Calculated properties

Bi₂Cr₅O₁₈ in C2 | the single-layer tool (HSE06, on r²SCAN+rVV10's structure) | band gap Eg of an isolated single layer at the HSE06 level: 2.76 eV
Sr₂Pb₆La₄V₅S₂₂ in P1̄, orbitals: La Pb S Sr V | the single-layer tool (HSE06, on r²SCAN+rVV10's structure) | band gap Eg of an isolated single layer at the HSE06 level: 0.81 eV
Pb2Bi2Cu2O4TeSe in P4mm | the single-layer tool (HSE06, on r²SCAN+rVV10's structure) | band gap Eg of an isolated single layer at the HSE06 level: 0.53 eV
SrPb₂SbAs in R3m | HSE06 | band gap Eg of an isolated single layer at the HSE06 level: 0.70 eV
Ca₄Ag₄Bi₄Ge₄(OH)₃Se₁₄Cl in P1̄ | the single-layer tool (HSE06, on r²SCAN+rVV10's structure) | band gap Eg of an isolated single layer at the HSE06 level: 1.19 eV
AlSi₁₂C₁₂NH in P3̄m1 | the single-layer tool (HSE06, on r²SCAN+rVV10's structure) | band gap Eg of an isolated single layer at the HSE06 level: 0.90 eV
rhombohedral Sb2Te3 in R-3m, orbitals: Sb Te | the single-layer tool (HSE06, on r²SCAN+D4's structure) | band gap Eg of an isolated single layer at the HSE06 level: 1.08 eV
Li₂VCl₆ in R3̄, orbitals: Cl Li V | the single-layer tool (HSE06, on r²SCAN+rVV10's structure) | band gap Eg of an isolated single layer at the HSE06 level: 2.40 eV